Calculations on a neutral vacancy on the Pd sublattice (site 3 of 4) in ZrPd₉Sb₂ (space group P4/mmm, no. 123) (24-atom cell, from the pure elements) with SOGGA11 yield a formation enthalpy of 1.02 eV. Calculations on the (10-10) surface of Mg3Ir2RhGa3 (space group P-62m) (18.8 Å film) with LDA yield a WF of 4.10 eV. With HSE06, we obtain for the (110) surface of LaPt3Al2 (space group Cmcm) (19.0 Å film) (remark: doubtful: it includes the strain energy of another functional's geometry) a surface energy γ of 1.50 J m⁻². With HSE06, we obtain for Ti₂Cr₂C₃N (112̄0) (space group R3̄m, no. 166) (5.9 Å film) (remark: doubtful: it includes the strain energy of another functional's geometry) a surface energy γ of 2.66 J m⁻². Measurements on Sr2SiO4 (phase not stated) find a formation enthalpy of -2304.5 kJ/mol (298 K). With SevenNet-l3i5 (machine-learned potential), we obtain for Sr₂SiO₄ (space group P2₁/m, no. 11) a heat of formation of -2.97 eV/atom. With r²SCAN, we obtain for a F-on-O substitution in KLaTa₂O₆ (space group Fm3̄m, no. 225) (16.7% F) an electronic density of states near the Fermi level (within about 0.4 eV) of 0.331 states/eV per atom. With PBEsol, we obtain for a (112̄0) thin film of LaNiSi₂ (about 8 Å thick (on the ordered crystal's own axes)) an electronic density of states near the Fermi level (within about 0.2 eV) of 0.419 states/eV per atom. With r2SCAN+SOC, we obtain for N substituting for O (next to 1 Ir and 1 W) in IrWO5 (space group Pm) (1 in 20) an electronic density of states near the Fermi level (within about 0.4 eV) of 0.253 states/eV per atom. With r2SCAN+SOC, we obtain for a Mo-on-Nb substitution in NbCuIn₂ (space group P4/mmm, no. 123) (1 in 8) an electronic density of states near the Fermi level (within about 0.4 eV) of 0.327 states/eV per atom. With r²SCAN, we obtain for Nb substituting for Ti in HfTi2B4 (space group Immm) (1 in 10) a substitutional energy of -0.01 eV. With PBEsol, we obtain for a Ga-on-Al substitution (next to 8 Al, 1 Cu, 2 Ti and 1 W) in Ti₂WCuAl₈ (space group Amm2, no. 38) (1 in 24) a substitutional energy of 0.02 eV. Calculations on ordered HfSb₀.₅As₀.₂₅P₀.₂₅ (112̄0) (space group P3̄m1, no. 164) (9.5 Å film) with optB88-vdW yield a WF of 4.27 eV. Calculations on a (101̄0) thin film of Ti₆Bi₂P (about 12 Å thick (on the ordered crystal's own axes)) with v2-sregTM yield a computed band gap of 0.00 eV. Calculations on a Cd-on-Si substitution in thortveitite-type Y₂Si₂O₇ (1 in 6) with r2SCAN+rVV10 yield a substitutional energy of 11.13 eV. Calculations on SrIrSi (space group P4/nmm) with r²SCAN yield a heat of formation of -0.82 eV/atom. With PBEsol, we obtain for CoTiRhSe₄ (0 1 0) (space group Cm, no. 8) (7.0 Å film) an electron affinity of 4.98 eV.